Computed values

Compound & Case & Functional & Remark & Result \\
\hline
substrate-free HfO2 film 6 cation layers thick, cut parallel to the (001) plane of the monoclinic P21/c crystal & 2×1 cell, bare, doped with 2 Dy for Hf and 1 O vacancy per 53 Å² cell, dopants in the second cation layer & r2SCAN+rVV10 & not checked against measurements; includes a lasting rearrangement of the host & dopant-induced mean bond-vector change of cation layer 1 (layers counted from the face near the dopants) 0.87 angstrom; dopant-induced mean bond-vector change of cation layer 2 (layers counted from the face near the dopants) 0.70 angstrom; dopant-induced mean bond-vector change of cation layer 3 (layers counted from the face near the dopants) 0.21 angstrom; dopant-induced mean bond-vector change of cation layer 4 (layers counted from the face near the dopants) 0.09 angstrom; dopant-induced mean bond-vector change of cation layer 5 (layers counted from the face near the dopants) 0.05 angstrom; dopant-induced mean bond-vector change of cation layer 6 (layers counted from the face near the dopants) 0.03 angstrom \\
a free-standing (101) film of 6 cation layers cut from anatase (I41/amd) TiO2 & 2×1 cell, bare, doped with 1 Zr for Ti per 39 Å² cell, dopants in the middle layers & r2SCAN+rVV10 & not checked against measurements & mean Δ bond vector, doped vs undoped, cation layer 1 from the surface, symmetrized over both faces 0.01 angstrom; mean Δ bond vector, doped vs undoped, cation layer 2 from the surface, symmetrized over both faces 0.01 angstrom; mean Δ bond vector, doped vs undoped, cation layer 3 from the surface, symmetrized over both faces 0.07 angstrom \\
free-standing (001) slab of antipolar orthorhombic (Pbca) ZrO2 with 6 cation layers & indexed on a 10.1 × 5.3 × 5.1 Å cell, bare, doped with 1 Sr for Zr and 1 O vacancy per 53 Å² cell, dopants in the middle layers & r2SCAN+rVV10 & not checked against measurements; the doped film is only metastable & mean Δ bond vector, doped vs undoped, cation layer 1 from the surface, symmetrized over both faces 0.26 angstrom; mean Δ bond vector, doped vs undoped, cation layer 2 from the surface, symmetrized over both faces 0.19 angstrom; mean Δ bond vector, doped vs undoped, cation layer 3 from the surface, symmetrized over both faces 0.26 angstrom \\
vacuum-separated HfO2 (101) slab containing 6 cation planes and constructed from the tetragonal structure (space group P42/nmc) & indexed on a 3.6 × 3.6 × 5.2 Å cell, bare, doped with 2 Nd for Hf and 1 O vacancy per 45 Å² cell, dopants in the middle layers & r2SCAN+rVV10 & not checked against measurements; includes the doped film's leaving its phase & mean Δ bond vector, doped vs undoped, cation layer 1 from the surface, symmetrized over both faces 0.53 angstrom; mean Δ bond vector, doped vs undoped, cation layer 2 from the surface, symmetrized over both faces 0.53 angstrom; mean Δ bond vector, doped vs undoped, cation layer 3 from the surface, symmetrized over both faces 0.52 angstrom \\
substrate-free ZrO2 film 6 cation layers thick, cut parallel to the (001) plane of the monoclinic P21/c crystal & 2×1 cell, bare, doped with 2 Al for Zr and 1 O vacancy per 54 Å² cell, dopants in the outermost cation layer & r2SCAN+rVV10 & not checked against measurements & dopant-induced mean bond-vector change of cation layer 1 (layers counted from the face near the dopants) 0.49 angstrom; dopant-induced mean bond-vector change of cation layer 2 (layers counted from the face near the dopants) 0.22 angstrom; dopant-induced mean bond-vector change of cation layer 3 (layers counted from the face near the dopants) 0.06 angstrom; dopant-induced mean bond-vector change of cation layer 4 (layers counted from the face near the dopants) 0.02 angstrom; dopant-induced mean bond-vector change of cation layer 5 (layers counted from the face near the dopants) 0.01 angstrom; dopant-induced mean bond-vector change of cation layer 6 (layers counted from the face near the dopants) 0.01 angstrom \\
a free-standing (101) film of 6 cation layers cut from anatase (I41/amd) TiO2 & 2×1 cell, bare, doped with 1 N for O and 1 F for O per 39 Å² cell, dopants in the outermost cation layer & r2SCAN+rVV10 & not checked against measurements & dopant-induced mean bond-vector change of cation layer 1 (layers counted from the face near the dopants) 0.10 angstrom; dopant-induced mean bond-vector change of cation layer 2 (layers counted from the face near the dopants) 0.06 angstrom; dopant-induced mean bond-vector change of cation layer 3 (layers counted from the face near the dopants) 0.03 angstrom; dopant-induced mean bond-vector change of cation layer 4 (layers counted from the face near the dopants) 0.01 angstrom; dopant-induced mean bond-vector change of cation layer 5 (layers counted from the face near the dopants) 0.01 angstrom; dopant-induced mean bond-vector change of cation layer 6 (layers counted from the face near the dopants) 0.00 angstrom \\
vacuum-separated ZrO2 (101) slab containing 6 cation planes and constructed from the tetragonal structure (space group P42/nmc) & indexed on a 3.6 × 3.6 × 5.2 Å cell, bare, doped with 1 Zn for Zr and 1 O vacancy per 45 Å² cell, dopants in the outermost cation layer & r2SCAN+rVV10 & not checked against measurements; the doped film is only metastable & dopant-induced mean bond-vector change of cation layer 1 (layers counted from the face near the dopants) 0.61 angstrom; dopant-induced mean bond-vector change of cation layer 2 (layers counted from the face near the dopants) 0.30 angstrom; dopant-induced mean bond-vector change of cation layer 3 (layers counted from the face near the dopants) 0.10 angstrom; dopant-induced mean bond-vector change of cation layer 4 (layers counted from the face near the dopants) 0.03 angstrom; dopant-induced mean bond-vector change of cation layer 5 (layers counted from the face near the dopants) 0.01 angstrom; dopant-induced mean bond-vector change of cation layer 6 (layers counted from the face near the dopants) 0.01 angstrom \\